At the r2SCAN level, ErHgSn (space group F-43m) shows an electronic density of states near the Fermi level (within about 0.2 eV) of 2.804 states/eV per atom, a ⟨vF⟩ of 1.269 10⁵ m/s, a near-EF spin polarization of -81.06 % and a largest local spin magnetic moment μ_spin of 2.576 μB.
According to PBE, ordered In0.5Ga0.5Bi (space group No. 160) has a crystal density of 6.784 g/cm³, a mean nearest-neighbour distance of 2.839 Å, a unit-cell edge length a of 4.701 Å, a cell parameter along the c axis of 23.11 Å and an average distance from the Bi site to its 4 nearest neighbors of 2.884 Å.
At the r2SCAN level, baddeleyite-type HfO2 (remark: doubtful: it includes the strain energy of another functional's geometry) shows an E_f of -3.93 eV/atom. Experimentally, HfO2 (P21/c) has a formation enthalpy of -1145 kJ/mol (monoclinic).
At the PBE level, Ga2AlSb3 (space group No. 156) (ordered P3m1 structure with 17% unlike-atom pairs) (remark: doubtful: the gap is so narrow that the bands may be crossed or inverted) shows a calculated band gap Eg of 0.06 eV.